Computed values

We ran r2SCAN on the (012) surface of K6LiAl3Ge2O12 [P1] (remark: perhaps lowered by a distortion) and found that its surface formation energy is 0.9 J/m^2.
We ran r2SCAN+U on a (110) slab of double perovskite Ba2MgMoO6 and found that its surface formation energy is 1.1 J/m^2.
We ran r2SCAN+rVV10 on a (001) slab of Cs3BiO [#8] and found that its surface formation energy is 0.2 J/m^2.
When a (101) slab of SrSn5As4 [#10] is calculated with r2SCAN, the surface formation energy is 0.3 J/m^2.
When the (001) surface of TlInCl2 [Amm2] is calculated with r2SCAN+rVV10 (remark: may be polar), the surface formation energy is 0.3 J/m^2.
When a (111) slab of Ni3Mn3V4O16 [#20] is calculated with r2SCAN+U, the surface formation energy is 1.1 J/m^2.
When a (001) slab of HgCd3Zn2Te2Se4 [#115] is calculated with r2SCAN+rVV10, the surface formation energy is 0.3 J/m^2.
We ran r2SCAN on a (012) slab of Ca3ScAlSiS8 [#7] and found that its surface formation energy is 0.7 J/m^2.